Within optB88-vdW//rev-vdW-DF2, SiH<sub>3</sub>Br/Mo(110) (remark: the same calculation in rev-vdW-DF2 missed its lab check on binding energies; some starts fell apart, so it may be short-lived) is found to have a harmonic ΔG<sub>ads</sub> at 200 °C, 10 Pa of -1.19 eV, a harmonic ΔG<sub>ads</sub> at 300 °C, 10 Pa of -0.94 eV and a harmonic ΔG<sub>ads</sub> at 400 °C, 10 Pa of -0.69 eV.

Within optB88-vdW//rev-vdW-DF2, MoO<sub>2</sub>Cl* on tetragonal MoSi<sub>2</sub>(110) (Mo/Si termination) (remark: the same calculation in rev-vdW-DF2 missed its lab check on binding energies) is found to have a harmonic ΔG<sub>ads</sub> at 200 °C, 10 Pa of -2.98 eV, a harmonic ΔG<sub>ads</sub> at 300 °C, 10 Pa of -2.68 eV and a harmonic ΔG<sub>ads</sub> at 400 °C, 10 Pa of -2.39 eV.

Al(CH<sub>3</sub>)<sub>3</sub>/Ru(0001) was studied in optB88-vdW//rev-vdW-DF2 (remark: the same calculation in rev-vdW-DF2 missed its lab check on binding energies; some starts fell apart, so it may be short-lived), where its harmonic ΔG<sub>ads</sub> at 200 °C, 10 Pa equals -0.36 eV, its harmonic ΔG<sub>ads</sub> at 300 °C, 10 Pa equals -0.08 eV and its harmonic ΔG<sub>ads</sub> at 400 °C, 10 Pa equals 0.21 eV.